Simulation summary

| crystal | case | theory | remark | log10 k∞ (s⁻¹), upper bound, 200 °C | log10 k∞ (s⁻¹), upper bound, 300 °C | log10 k∞ (s⁻¹), upper bound, 400 °C |
|---|---|---|---|---|---|---|
| gas-phase reaction SiF(NMe2)3 → Si(NMe2)3 + F | - | a collision-limit estimate on ωB97M(2)//PBE0-D3(BJ) | not checked against measurements | -57.0 | -43.9 | -34.7 |
| the gas-phase reaction W(vtms)(CO)5 → W(vtms)(CO)4 + CO | vtms: vinyltrimethylsilane | a collision-limit estimate on r2SCAN-D4//PBE0-D3(BJ) | not checked against measurements | 1.4 | 4.3 | 6.3 |
| the gas-phase reaction TeMe → Te + Me | - | a collision-limit estimate on ωB97M(2)//PBE0-D3(BJ) | not checked against measurements; spin-orbit coupling is treated only roughly | -9.6 | -5.1 | -2.0 |
| gas-phase reaction Si(NH2)3(NMe2) → Si(NH2)3 + NMe2 | - | a collision-limit estimate on ωB97M(2)//PBE0-D3(BJ) | not checked against measurements | -26.2 | -18.1 | -12.4 |